the 180° domain wall on (11-20) in wurtzite Al0.583Mg0.208Ti0.208N (the armchair inversion boundary, one random arrangement of 240 sites) was studied in r2SCAN+rVV10, where its lattice constant a (of a single domain) equals 3.208 Å and its lattice constant c (of a single domain) equals 5.003 Å.
Within DFT-LDA, germanium-doped wurtzite AlN (6.25% of the cation sites) with 2.08% compensating cation vacancies (σ = 0, single SQS configuration, Al44Ge3N48) (remark: not checked against measurements) is found to have a lattice constant a of 3.094 Å and a lattice constant c of 4.952 Å.